Simulation summary

vacuum-separated Hf₀.₅Zr₀.₅O₂ (-111) slab containing 6 cation layers and constructed from the monoclinic structure (space group P21/c), Hf and Zr in alternate planes, with 2 H2O taken up on each face, doped with 2 La for Hf and 1 O vacancy per 44 Å² cell, dopants in the second cation layer at the face with the higher vacuum level before doping by r²SCAN+rVV10 (remark: this method missed its lab check) → segregation energy from the film's middle (negative if favorable) -0.146 eV per La